| formula | case | theory | remark | minimum Ni(ads)-Ni(surf) bond distance [Å] | shortest Ni-Al distance (adsorbate Ni, surface Al) [Å] | shortest C-Al distance (adsorbate C, surface Al) [Å] | shortest N-Ni distance (adsorbate N, surface Ni) [Å] | shortest N-Al distance (adsorbate N, surface Al) [Å] | maximum C–C bond distance in the adsorbate [Å] |
|---|---|---|---|---|---|---|---|---|---|
| Ni(CH3CH(CH3)NC(CH3)NC(CH3)CH3)(iPr-amd) adsorbed on Al/Ni-terminated NiAl(110) | iPr-amd: N,N'-diisopropylacetamidinate | rev-vdW-DF2 | some starts fell apart, so it may be short-lived | 2.34 | 2.49 | 2.10 | 2.00 | 1.98 | 1.53 |